DFT results

1. rhombohedral LaYAl2O6 in R32, neutral yttrium antisite on the lanthanum site, 40-atom cell, from the pure elements: r2SCAN E_f -0.1 eV
2. rhombohedral ZnAl in R-3m, neutral zinc antisite on the aluminum site, 50-atom cell, Zn-rich: optB86b-vdW (remark: doubtful: it includes the strain energy of another functional's geometry) E_f 0.1 eV